compound, space group, method, energy of mixing from SnO2 and GeO2 in the I41/amd structure [meV/atom]
Sn3GeO8, C222, revTPSS, 26.07